DFT results

Calculations on HCOO adsorbed on Mo(321) in the presence of 1.2 preadsorbed ethylbenzene molecules per nm² (1.67 nm² cell, PhEt: ethylbenzene) with RPBE//rev-vdW-DF2 (remark: the same calculation in rev-vdW-DF2 missed its lab check on clean surfaces; the clean surface's cell may differ in width) yield a change in adsorption energy from the clean surface (positive if weaker) of 0.02 eV.
Calculations on HCOO on Cp-precovered Ru(10-15) (1.8 Cp/nm²) (surface cell area 1.69 nm²) with rev-vdW-DF2 (remark: this method missed its lab check on clean surfaces; the clean surface's cell may differ in width) yield a change in adsorption energy from the clean surface (positive if weaker) of -0.16 eV.